## amorphous InGaZnO4 quenched at 3 K/ps, O atom (neighbours Ga at 1.93 Å (which has 5 O), Zn at 2.00 Å (4 O), Ga at 2.00 Å (5 O), In at 2.32 Å (6 O); 2.28 Å from the defect) at an O vacancy holding one H (charge -1; as H on metal; the missing O was bonded to 1 In, 1 Ga and 2 Zn; nearest metals Zn at 1.6 Å, Zn at 1.9 Å, Ga at 2.2 Å, In at 2.6 Å and Ga at 3.0 Å)
HSE06 on r2SCAN geometries results
remark: such values missed their lab check; a learned potential made the glass; metals trap two of the electrons, and in HSE06 such forms are almost never as stable as charge +1
quadrupole coupling C_Q of ¹⁷O: 2.16 MHz
field-gradient asymmetry η: 0.32